amorphous Si2N2O with one added Pt atom, charge 0, mean over cells' lowest sites / DFT-r2SCAN (remark: this method missed its lab check; a learned potential made the glass; the guest binds to a flaw of the glass in some cells) / distance from Pt to its nearest neighbor: 2.10 Å